formula	system	functional	remark	result
cubic indium oxide	S-for-O substitution, total magnetization (μB): 1 for q = +1, 0 for q = 0	HISS	one charge is never the lowest (negative U); such barriers missed their lab check, and real ones can be far lower	classical e⁻ capture barrier (CCD curve crossing, q$_{initial}$ = +1) 0.05 eV; Marcus barrier height for electron trapping at the defect with charge +1 0.16 eV
amorphous InGaZnO4 of low density (5.24 g/cm³)	Zn atom (neighbours O at 1.96, 1.97, 1.97 and 2.00 Å; nearest metal Ga at 2.76 Å), defect-free, quenched sample 2	LAK ΔSCF on r2SCAN geometries	not checked against measurements; a learned potential made the glass	core-electron binding energy shift ΔCEBE of Zn 2p from the Zn mean in the defect-free film 0.10 eV
a-HfO$_{2}$ (6.7 OH/nm²)	HfCl4 adsorbed on a full inhibitor layer of trimethoxy(phenyl)silane (bound by SiPh(OMe)3 + H* → SiC8H11O2* + CH4O; 2.5 per nm²), A = 1.19 nm² per cell	transition-state theory on optB88-vdW//r2SCAN+rVV10	not checked against measurements; one patch of a glass that a learned potential made; with estimated vibrations	Arrhenius E$_{des}$ for intact molecular desorption at 250 °C 0.94 eV; log10 k$_{des}$ (k$_{des}$ in s⁻¹) for desorption of the intact molecule at 150 °C 7.5; log10 k$_{des}$ (k$_{des}$ in s⁻¹) for desorption of the intact molecule at 250 °C 9.7; log10 k$_{des}$ (k$_{des}$ in s⁻¹) for desorption of the intact molecule at 350 °C 11.1
reaction SiF(NH$_{2}$)(g) → Si(NH$_{2}$)(g) + F(g)	-	B2GP-PLYP-D3(BJ)//ωB97X-D3(BJ)	not checked against measurements	bond dissociation energy D_0 6.27 eV